Simulation summary

- (001) face of silicon (2×1 structure, rest of the surface covered with H), band of the umbrella of SiH3 bonded to C (one mode per cell) at the reacting site after the step Si2H6(g) → SiH3* + SiH3* (at the two atoms of one dimer (bare Si and bare C)), cell covering 2.4 square nanometres: r²SCAN+rVV10 (remark: the product may have lower forms) ν̃_harm 930 1/cm, harmonic wavenumber ν̃ of the deuterated analogue (D instead of H) 679 1/cm
- a single Zr adatom on W(110): r²SCAN+rVV10 (remark: this method missed its lab check on barriers) adatom migration barrier for hopping in the most favorable direction 0.454 eV
- zinc-blende GeSi (F-43m), Sn on Si's site, ordered model, neutral: PBEsol (partly with r²SCAN force constants) + T-matrix (remark: not checked against measurements; the real, disordered material conducts heat much less well) lowest resonance frequency of phonon scattering from scattering phase shifts, sharp and broad resonances alike 2.0 THz
- β-Ga2O3 (C2/m), F on O's site next to Fe on Ga's site, in its lowest form at each charge: hybrid DFT (HSE06) (remark: the pair may not be bound; not checked against measurements) relaxation volume of the defect with charge +2, electron chemical potential at the VBM 0.9 Å^3, relaxation volume in charge state +2 with the Fermi level at the conduction band minimum 15.7 Å^3
- dmap + CH<sub>3</sub>CH<sub>2</sub>OH → Hdmap + CH<sub>3</sub>CH<sub>2</sub>O, all adsorbed on Ni(111), Hdmap: 1-dimethylamino-2-propanol, dmap: 1-dimethylamino-2-propoxide: RPBE//rev-vdW-DF2 (remark: not checked against measurements) reaction energy relative to isolated adsorbed species, without coadsorbate interactions 0.08 eV
- ferroelectric orthorhombic HfO<sub>2</sub>, Si-for-Hf substitution neighboring interstitial O, charge -1, spin 1/2, about C1 symmetry, nucleus: Hf with 7 O at 2.03 to 2.21 Å, 3.42 Å from the atom with the most spin: hybrid DFT (HSE06) (remark: this charge is never the stable one; the electron may be partly the host's own) spin density integrated over the atom's Voronoi cell 0.003 electrons, atomic d spin population ρ<sub>d</sub> (PAW sphere) 0.002 electrons
- amorphous In2O3, O atom (bonded to 3 In; 3.19 Å from the defect) at an O vacancy holding two H (charge +2; as one H on metal and a hydroxyl; the missing O was bonded to 4 In; nearest metals In at 2.1 Å, In at 2.1 Å, In at 2.4 Å, In at 2.6 Å and In at 3.5 Å): DFT (r2SCAN) (remark: not checked against measurements; a learned potential made the glass; without the cell's charged background, about 0.2 eV higher per unit of positive charge; with the core hole its sign may differ) initial-state O 1s core-level binding energy shift relative to the O average in the defect-free film 0.33 eV, initial-state O 1s core-level binding energy shift relative to the same atom in the defect-free structure 0.10 eV
- amorphous mixed oxide of indium, gallium and zinc in the atomic proportions 4:1:1, O vacancy (charge +1; the missing O was bonded to 2 In, 1 Ga and 1 Zn; nearest metals Zn at 1.9 Å, Ga at 2.0 Å, In at 2.5 Å, In at 2.7 Å and Ga at 3.2 Å): hybrid DFT (HSE06) (remark: not checked against measurements; a learned potential made the glass; the structure isn't a minimum in HSE06) energy relative to the average of the two neighboring charge states (positive if this form is never stable) 1.63 eV
- SiBr<sub>2</sub> on Si-terminated HfSi(210) (b < c < a setting): RPBE//rev-vdW-DF2 (remark: the same calculation in rev-vdW-DF2 missed its lab check; some starts fell apart, so it may be short-lived) energy of adsorption (negative = exothermic) -1.86 eV, formation energy referenced to gas-phase HBr, SiH<sub>4</sub> and H<sub>2</sub> -1.99 eV
- B diffusion along the Σ13 (431)[-111] symmetric tilt grain boundary in bcc Mo: DFT (r2SCAN) (remark: this method missed its lab check) substitutional B energy relative to the most stable B site there 1.12 eV, energy of the B interstitial relative to the lowest-energy B configuration there 0.00 eV
- ZrSi<sub>2</sub> (Cmcm, No. 63), bound Ar–vacancy pair, with the vacancy on the Si site,, lowest-energy Si site, Ar coordinated by 12 Si and 4 Zr: r²SCAN+rVV10 on rescaled r²SCAN geometries (remark: not checked against measurements; includes the vacancy's move to another kind of site) binding energy of interstitial argon to the vacancy excluding ZPE (positive for attraction) 3.69 eV, trapping energy of interstitial argon at the vacancy (positive if trapping is favourable, including r2SCAN zero-point energy) 3.71 eV
- decomposition of adsorbed Hf(NH<sub>3</sub>)Br<sub>2</sub> to adsorbed HfBr<sub>2</sub> and adsorbed NH<sub>3</sub> on Hf/N-terminated HfN(100): rev-vdW-DF2 (remark: this method missed its lab check) activation energy from the adsorbed reactant 0.74 eV
- 2H-WSe2 (P63/mmc), P on Se's site, net spin 1 μB at charge 0 and 0 μB at charge -1: DFT (r2SCAN) (remark: depends on the cell's size; such energies were too low in their lab check) vertical photoluminescence energy for electron capture at charge 0 0.99 eV, vertical photoionization energy for electron emission from charge state -1 1.02 eV, vertical luminescence energy for valence-band hole capture, initial defect charge -1 0.06 eV, vertical excitation energy from the VBM to the defect level, initial charge state 0 0.09 eV
- gas-phase abstraction reaction of B(CH<sub>3</sub>)<sub>3</sub> with CH<sub>3</sub> to give B(CH<sub>2</sub>)(CH<sub>3</sub>)<sub>2</sub> and CH<sub>4</sub>: PBE0-D3(BJ)//ωB97X-D3(BJ) (remark: the same calculation in ωB97M-V missed its lab check on activation energies) ΔH‡ (298 K, doublet path, vs. separated reactants) 23.4 kJ mol⁻¹
- PtI2 adsorbed on Pt(111): rev-vdW-DF2 (remark: this method missed its lab check) energy of adsorption (negative = exothermic) -4.43 eV, formation energy relative to Pt(s), HI(g) and H<sub>2</sub>(g) -2.67 eV
- SiMe3(NMe2) adsorbed on fluorinated wurtzite ZnO(0001), with 5.6 bridging F per nm², coverage 0.92 per nm², intact: r²SCAN+rVV10 (remark: the slab has an unscreened polarization field; a bond of the surface opens) shortest N(adsorbate)-Zn(surface) bond length 2.13 angstrom, largest change in Si-N bond length on adsorption 0.105 angstrom, largest change in C-N bond length on adsorption 0.042 angstrom, largest change in Si-C bond length on adsorption -0.018 angstrom